adsorbate-free Mo(110) against non-crystalline Si₃N₄ with 4.3 NH₂ and 4.3 NH per square nanometre, initial uptake of MoCl5 after the inhibitor pyrrole (100 Pa; a full layer wherever it stays), P_prec = 10 Pa by transition-state theory on optB88-vdW//r2SCAN+rVV10 (no better than guessing on published processes) (remark: r2SCAN+rVV10 missed its lab check on sticking probabilities; first steps on ideal surfaces, not a film's selectivity; one patch of a glass that a learned potential made; the slab has a lower form; this approach missed its lab check on selectivity; uptake on Mo(110) is rough; uptake on Si3N4 is rough) -> log10 of the uptake selectivity for Mo(110) over Si₃N₄ (ratio of rates) at 250 °C 0.0